DFT results

formula & symmetry & system & method & result \\
\hline
CH2-bridged dimer Cl-Si(O)(O)-CH2-Si-F (strain = −1%) & - & - & PBE & sum of the strain and steric energies 0.92 eV per dimer; ionization potential 5.07 eV \\
slab of Si(111) (surface site fractions ⅔ H and ⅓ F, lattice strain −3%) & - & - & VASP (HSE06) & E_vac − E_VBM 5.38 eV; EA 4.59 eV \\
chalcopyrite ZnSiSb2 & - & - & a fit to the RPA's screening (on r2SCAN's bands) & inverse range of the dielectric screening 1.16 Å⁻¹ \\
CsPt & R-3m & - & optB86b-vdW & enthalpy of formation -0.13 eV atom⁻¹ \\
Th2Ru2Al & Immm & - & r2SCAN & enthalpy of formation -0.56 eV atom⁻¹ \\
CsNb2Se4 & Pmm2 & (001)-oriented surface & r2SCAN & surface energy γ 0.56 J/m^2 \\
Ba2Ge2H & Pmmn & - & r2SCAN+rVV10 & largest atomic magnetic moment 0.04 μ_B; μ_0M_s 0.03 T; magnitude of the spin polarization at the Fermi level 15 % \\
TlBiO2 & C2/c & - & DD-r2SCANH with spin-orbit coupling & difference between the lowest direct and fundamental band gaps (E_dir − Eg) in DD-r2SCANH 1.01 eV \\